| Crystal | Space group | Case | Theory | Electron affinity (EA) [eV] |
|---|---|---|---|---|
| Ba4SiCl4 | C2/m | (110) surface, 13.2 Å film | MS1 | 1.70 |
| hexagonal BiK3 | P63/mmc, #194 | (0001) surface, film 21.7 angstroms in thickness | r2SCAN | 1.88 |